Computed values

crystal  space group  case  theory  remark  result
Al_ad on Ca-terminated C15-Al2Ca(311)  -  non-reconstructed surface, lowest-γ termination  PBEsol  the same calculation in r2SCAN missed its lab check on pure metals' adatoms; a lower path may exist; this ideal face wouldn't be stable in equilibrium  hopping barrier across [0-11] 1.57 eV
diamond cubic silicon  -  N-vacancy complex, charge 0, spin 1/2, about Cs symmetry, nucleus: Si with 3 Si at 2.33 to 2.34 Å, with the most spin  PBEsol on HSE06 geometries  the isotropic part lacks core polarization  A_iso(²⁹Si) -222 MHz; anisotropic ²⁹Si hyperfine constant b (A∥ = a + 2b) -42.3 MHz
AlTiN2  I41/amd  F hopping between interstitial positions, kick-out configuration with F in place of N at the energy minimum, transport along the fastest axis [001]  r²SCAN+rVV10 + harmonic transition-state theory on rescaled r²SCAN geometries and vibrations  not checked against measurements; most of the impurity would be trapped at vacancies, so a measured diffusivity would be lower; reaching this path from the most stable site may cost more  log10 of the diffusion coefficient in m²/s at 100 °C -19.3; log10 of the diffusion coefficient in m²/s at 400 °C -13.8; log10 of the diffusion coefficient in m²/s at 800 °C -11.2; diffusion Ea (local Arrhenius slope, 400 °C) 0.92 eV; log₁₀[D₀/(m² s⁻¹)] at 400 °C -6.9
amorphous InGaZnO4 cooled from the melt at 3 K/ps  -  Ga atom (with a share of the trapped electrons; neighbours O at 1.87, 1.93 and 1.98 Å; nearest metal Zn at 2.39 Å; 4.47 Å from the defect) at interstitial H (charge -1; as a hydroxyl; nearest metals Ga at 2.4 Å, Zn at 2.5 Å, Zn at 2.6 Å, In at 2.7 Å and In at 2.8 Å)  HSE06 on r²SCAN geometries  such values missed their lab check; a learned potential made the glass; metals trap two of the electrons, and in HSE06 such forms are almost never as stable as charge +1; includes a lasting rearrangement of the glass  NQCC C_Q for Ga-71 -22.5 MHz; electric field gradient asymmetry parameter 0.68